Simulation summary

formula	symmetry	method	remark	result	measured
cooperite (platinum monosulfide)	-	GW (G0W0 from r2SCAN)	-	theoretical minimum direct energy gap 1.46 eV; quasiparticle renormalization factor Z at the VBM 0.75; quasi-particle pole strength at the conduction band bottom 0.78; theoretical band gap with SOC 1.34 eV; theoretical min. direct gap (incl. SOC) 1.37 eV	optical gap = 0.8 eV (tetragonal, B17, polycrystal), band gap = 0.64 eV (thermal gap)
Sr$_{2}$EuSe$_{3}$	P$\bar{3}$m1	HSE06	-	theoretical minimum direct energy gap 1.62 eV	-
Ca6Ge2O	Fm-3m	HSE06	-	theoretical minimum direct energy gap 0.83 eV; theoretical band gap with SOC 0.78 eV	-
HoCrO4	I41/a	HSE06	4f levels left out	theoretical minimum direct energy gap 2.63 eV	-